Simulation summary

| Formula | Symmetry | Method | Result |
|---|---|---|---|
| CsPdO6I | P312 | DFT-PBEsol | V/N 17 Å³/atom |
| Pt₂ZnSi₂ (platinum zinc silicide) | C2/m | HISS | density of states within about 0.2 eV of the Fermi energy 0.206 states/eV per atom; Hill-averaged shear modulus GH 75.79 GPa; Young's modulus E in the Hill approximation 198.1 GPa; VRH Poisson's ratio 0.307; polycrystalline longitudinal sound velocity 5.031 km s⁻¹; shear sound speed (polycrystalline) 2.656 km s⁻¹ |